With HSE06 hybrid DFT, we obtain for Ni3ZnAl2 [P4/mmm] a computed band gap of 0.0 eV. Calculations on the (010) surface of Pt4Pd3 [Immm] (7.8 Å film) with r2SCAN+SOC yield a WF of 5.4 eV. With DFT-LDA, we obtain for Nb4WGe3 [I4/mcm] (remark: doubtful: it includes the strain energy of another functional's geometry) a formation energy from the elements of -0.4 eV atom⁻¹. Calculations on Zn substituting for Cu (Zn(Cu)) in Cu2HgGeSSe3 [Cm] (1 in 8) with r2SCAN meta-GGA yield an a-axis lattice constant of 8.109 Å, a lattice constant b of 8.222 Å, a cell length c of 6.775 Å, an average bond length at the dopant site (4 nearest neighbors) of 2.449 Å and a volumetric strain based on volume per atom of 1.614 %. Calculations on the (11-20) surface of BaPdSbO6 [P312] (5.3 Å film) with BLYP (remark: doubtful: it includes the strain energy of another functional's geometry) yield a γ_surf of 0.8 J m⁻². With r2SCAN meta-GGA, we obtain for Ti6CN3 [P2_1/m] a mean atomic volume of 11 Å3/atom. With DFT (PBEsol), we obtain for a neutral vacancy on the Mg sublattice (V(Mg)) (site 1 of 2) in Mg7TiH16 [Fm-3m] (24-atom cell, from the pure elements) an E_form of 1.7 eV. Calculations on Mg2CuNiGe2 [Ibam] with r2SCAN meta-GGA yield an a-axis lattice constant of 5.569 Å, a lattice constant b of 12.34 Å, a cell length c of 5.572 Å, a theoretical density of 5.485 g/cm3, an average nearest-neighbor distance of 2.531 Å and a minimum interatomic distance of 2.404 Å. Calculations on a neutral vacancy on the Sb sublattice (V(Sb)) (site 3 of 4) in SnGeSb4Te8 [Pm] (28-atom cell) with HSE06 hybrid DFT yield a computed largest spacing between adjacent energy levels near the Fermi level of 0.290 eV and a computed electronic gap between occupied and empty levels of 0.000 eV. With DFT (PBEsol), we obtain for Ca2Zn2SiGe [P-6m2] a formation energy from the elements of -0.5 eV atom⁻¹. Calculations on Zn4In4Ga3Ge [P1] with SevenNet-l3i5 (machine-learned potential) yield a bulk elastic modulus of 44 GPa. Calculations on Hf substituting for Nb (Hf(Nb)) in defect pyrochlore KNbO3 (1 in 8) with HSE06 hybrid DFT yield a computed largest spacing between adjacent energy levels near the Fermi level of 4.344 eV, a computed electronic gap between occupied and empty levels of 0.000 eV, a M_tot per cell of 1 μ_B and a maximum site-projected spin moment of 0.078 μ_B. Calculations on the (010) surface of BiAsS3 [Pnma] (3.8 Å film) with r2SCAN meta-GGA yield a CBM depth below vacuum of 3.3 eV. With revTPSS, we obtain for MoPdSe4 [P21/c] (remark: doubtful: it includes the strain energy of another functional's geometry) an alloy formation enthalpy from the Pa-3 parent compounds PdSe2 and MoSe2 of -67.04 meV per atom. Calculations on S substituting for N (site 2 of 4) in In3N2P [P1] (1 in 16) with r2SCAN meta-GGA yield an a-axis lattice constant of 3.777 Å, a lattice constant b of 6.203 Å, a cell length c of 9.957 Å, an average bond length at the dopant site (4 nearest neighbors) of 2.565 Å and a volumetric strain based on volume per atom of 2.530 %. Calculations on the (110) surface of SnTe3 [P4/mmm] (18.9 Å film) with MS-PBEl (remark: doubtful: it includes the strain energy of another functional's geometry) yield a γ_surf of 0.1 J m⁻². Calculations on the (100) surface of Pd7GaAs2 [I4/mmm] (3.9 Å film) with DFT (PBEsol) yield a WF of 4.8 eV. With DFT-LDA, we obtain for the (100) surface of SrMg2AuGa [I4mm] (4.4 Å film) (remark: doubtful: it includes the strain energy of another functional's geometry) a γ_surf of 0.9 J m⁻². With SevenNet-0 (machine-learned potential), we obtain for the (110) surface of Rb2IrO2F4 [C2/m] (10.3 Å film) a γ_surf of 0.2 J m⁻². With PET-MAD-S 1.6 (machine-learned potential), we obtain for the (11-20) surface of Mg2YAs2 [P-3m1] (10.7 Å film) a γ_surf of 0.9 J m⁻². Calculations on IrRhCoCu [P3m1] with PET-OMat-S (machine-learned potential) (remark: without LO-TO splitting) yield an ω_max(Γ) of 272 1/cm. Calculations on La2Pd3TiSn4 [C222] with r2SCAN+SOC yield a near-Fermi-level density of states (DOS, window half-width ≈ 0.4 eV) of 0.500 states/eV per atom. Calculations on Rh substituting for Si (Rh(Si)) in Ta2Si [I4/mcm] (1 in 8) with HSE06 hybrid DFT yield a near-Fermi-level density of states (DOS, window half-width ≈ 0.4 eV) of 0.422 states/eV per atom. Calculations on PdPtSi2 [Pmn21] with HSE06 hybrid DFT yield a mean atomic volume of 15 Å3/atom. With r2SCAN meta-GGA, we obtain for Si substituting for Ge in Ni5Al2Ge [C2/m] (1 in 4) an a-axis lattice constant of 5.242 Å, a lattice constant b of 5.243 Å, a cell length c of 7.108 Å, an average bond length at the dopant site (12 nearest neighbors) of 2.506 Å and a volumetric strain based on volume per atom of -0.692 %. With PBEsol+DMFT, we obtain for N substituting for O (N(O)) (5-fold site) in Ba3NiGe2O8 [P-3m1] (1 in 16) a highest long-lived on-site d-electron moment in the paramagnetic (PM) phase of 1.872 μ_B and a max. instantaneous d moment of 1.907 μ_B. With HSE06 hybrid DFT, we obtain for Y substituting for Sc (Y(Sc)) (5-fold site) in Sc8Ru2Al [Cm] (1 in 24) a substitution energy of 0.2 eV. Calculations on the (100) surface of Cd3Hg2S4Se [I-4m2] (6.3 Å film) with r2SCAN+D3(BJ) (remark: doubtful: it includes the strain energy of another functional's geometry) yield a γ_surf of 0.5 J m⁻². With r2SCAN+D4, we obtain for the (010) surface of CdHg4SSe4 [Imm2] (6.5 Å film) an ionization potential of 5.5 eV. With DFT-LDA, we obtain for the (010) surface of Pb2SnS3 [Imm2] (8.8 Å film) (remark: doubtful: it includes the strain energy of another functional's geometry) a γ_surf of 0.4 J m⁻². Calculations on BaNi2Si [P6_3/mmc] with HSE06 hybrid DFT yield a near-Fermi-level density of states (DOS, window half-width ≈ 0.2 eV) of 0.568 states/eV per atom. Calculations on a (110) film of YSc2Cu (about 8 Å thick (on the ordered crystal's own axes), with Hf for the outermost Sc) with optB88-vdW yield a near-Fermi-level density of states (DOS, window half-width ≈ 0.2 eV) of 1.468 states/eV per atom, a spin polarisation near the Fermi level of -0.15 % and a maximum site-projected spin moment of 0.026 μ_B.